Simulation summary

1. an extra Ga atom in amorphous SiO2 of low density, charge 0, mean over cells' lowest sites: DFT (r2SCAN) (remark: this method missed its lab check; the glass is a bond-switching model) distance from Ga to its nearest atom 2.89 Å
2. cubic silicon in #227, interstitial Ga at the perfect screw dislocation, Burgers vector 1/2⟨110⟩, line along ⟨110⟩, core structure: glide set, reconstructed with a double period, one defect per 15.4 Å of line: DFT (r2SCAN) distance from Ga to its nearest atom (at the core, charge 0) 2.35 Å, Löwdin charge of Ga (at the core, charge 0) 0.00 e, Hirshfeld moment of Ga (at the core, charge 0) 0.04 μB, distance of its best site from the core's centre (charge 0) 0.6 Å, excess Voronoi volume of its best site in the clean core (charge 0) 4.7 %
3. cubic silicon carbide in #216, Ga substituting for Si at the C core of a 90° Shockley partial, Burgers vector 1/6⟨112⟩, line along ⟨110⟩, glide plane (111), core structure: glide set, with the double-period reconstruction, one defect per 12.3 Å of line: DFT (r2SCAN) distance from Ga to its nearest atom (in the bulk, charge -1) 2.00 Å, Löwdin charge of Ga (in the bulk, charge -1) 0.53 e